Task: estimate the GGA-PBEsol result for SnHfSi2O7 (C2).
Answer: bulk modulus 122 GPa

Q: What does HSE give for neutral Cl_i in K2RbCsCl4 (No. 10) (32-atom supercell, referenced to the pure elements) (remark: doubtful: it includes the strain energy of another functional's geometry)?
A: The formation energy is 1.28 eV.

Task: estimate the r²SCAN result for Cd_Ga in Ga2Sc6N (No. 225) (sublattice concentration 1/8).
Answer: density of states within about 0.4 eV of the Fermi level 0.839 states/eV per atom

Q: What does GGA-PBEsol give for Au2GeBi2 (No. 2)?
A: The bulk modulus is 67 GPa.